Computed values

## Mg2Cd3S4Se in Imm2, on the lattice of Mg2Zn3S4Se
r2SCAN results
calculated energy gap: 2.62 eV

## AgCd2AlSe4 in Pmm2
HSE06 results
calculated energy gap: 0.60 eV

## In2Al2NAs3 in P3m1, fixed In2Ga2NAs3 cell
r2SCAN results
calculated energy gap: 0.00 eV

## K4OBr2 in I4/mmm, +2% uniaxial strain along [110]
PBEsol results
calculated energy gap: 0.99 eV

## MgCdSeTe in R3m, -2% biaxial strain in the (10-10) plane
HLE17 results
calculated energy gap: 1.82 eV

## In5GaN5As in Cm
HSE06 results
calculated energy gap: 0.00 eV

## CsK2AsO4 in I-42m, -1% uniaxial strain along [110]
HSE06 results
calculated energy gap: 5.21 eV

## Ga6N2P3As in P3m1, +3% shear strain between [1-100] and [0001]
HSE06 results
calculated energy gap: 0.00 eV

## C10H4N2S2 in P-1, -0.5% biaxial strain in the (010) plane
HSE06+D3 results
calculated energy gap: 2.65 eV

## 1T-VS2 in P-3m1
LDA (VWN) results
calculated energy gap: 0.00 eV

## Hf4Mn in I4/m
PBEsol results
calculated energy gap: 0.00 eV

## Si2H6O2S in Cmcm
HSE06+D3 results
calculated energy gap: 4.67 eV

## CaRhO6Br in P312, on the lattice of SrRhO6Br
HSE06 results
calculated energy gap: 2.36 eV

## TiCo5Al4 in P4/mmm
PBEsol+DMFT results
calculated energy gap: 0.00 eV

## ordered Zn0.5Hg0.5S0.5Se0.5 in P3m1, (10-10) plane strained biaxially by -1.5%
GW (G₀W₀@r2SCAN) results
calculated energy gap: 1.18 eV

## Nb2Ir2GaBi in I-42d
r2SCAN+rVV10 results
calculated energy gap: 0.68 eV

## ScPd2Pb in Fm-3m
PBEsol results
calculated energy gap: 0.00 eV

## ordered CdS0.5Te0.5 in Amm2
HSE06 results
calculated energy gap: 0.00 eV

## Ba4Zn2PNAs2 in Pm, (001) plane strained biaxially by -1%
GW (G₀W₀@HSE06) results
remark: doubtful: the step to a band edge, which was taken from another method's bands, may not hold here
calculated energy gap: 1.22 eV

## ScTaO4 in P21, sheared by +3% between the [100] and [010] axes
LDA results
calculated energy gap: 3.08 eV

## NiAs-type NbS in P63/mmc, at p = 2.5 GPa
MVS results
calculated energy gap: 0.00 eV

## ordered LaPtSi0.5Ge1.5 in Amm2
MS2 results
calculated energy gap: 0.00 eV

## Hf2Ti2N in Cmmm
HSE06 results
calculated energy gap: 0.00 eV

## Ti4N5 in C2/m, fixed Zr4N5 cell
PBEsol results
calculated energy gap: 0.00 eV

## NaNbS2 in P-6m2
MS2 results
calculated energy gap: 0.68 eV

## BaSn2Te3 in P-3m1, ordered P-3m1 structure with 17% unlike-atom pairs
PBEsol results
calculated energy gap: 0.39 eV

## HfNbMoS6 in R3
PBEsol results
remark: not the ground state
calculated energy gap: 0.00 eV

## CaMn2O5 in Pmmn
BEEF-vdW results
remark: not the ground state; doubtful: the gap is so narrow that the bands may be crossed or inverted
calculated energy gap: 0.12 eV

## Ag4Au5Cu in P2/m
HSEsol results
calculated energy gap: 0.00 eV

## PN2Br5 in P1
DD-RSH-CAM results
calculated energy gap: 3.52 eV

## ordered Sb2Se0.5S0.5Te2 in Pm
sX-LDA results
calculated energy gap: 0.27 eV

## Zn4O3S in I-42m, uniaxial strain ∥ [110]: +0.8%
B3LYP results
calculated energy gap: 2.63 eV